Calculated properties

Compound & Symmetry & System & Functional & Result \\
\hline
orthorhombic ZnSeO3 & Pnma, no. 62 & Co_Zn center & r2SCAN with HSE06 band edges & ZPL position for hole capture by a center of charge -1 3.80 eV; reorganization energy for hole capture by the q = -1 defect 0.66 eV; average phonon energy ⟨ħω⟩ for hole trapping at a defect of charge -1 59 meV; lower-bound estimate of the Huang–Rhys parameter S for hole trapping in charge state -1 11.2; crossing-point barrier for nonradiative multiphonon hole capture by the center in charge state -1 3.74 eV; luminescence band maximum for radiative capture of a hole by the defect with charge -1 3.14 eV \\
rhombohedral ThH2I2 & R-3m, no. 166 & - & r2SCAN+rVV10 & energy of exfoliation 10.7 meV/Å^2; E_exf per atom 29 meV atom⁻¹; exfoliation energy E_exf referenced to a more stable stacking sequence 16.1 meV/Å^2; ionisation energy of the monolayer 6.41 eV \\
full-Heusler MnNi2Sb & - & (111) surface plane, terminated by half a layer of Sb, with Ni beneath & r2SCAN & mean in-plane tensile surface stress 2.5 N/m \\
tetragonal PtNi3 & P4/mmm, no. 123 & (100) surface plane, NiPt-terminated, with 2 Ni beneath & r2SCAN & work function 4.54 eV \\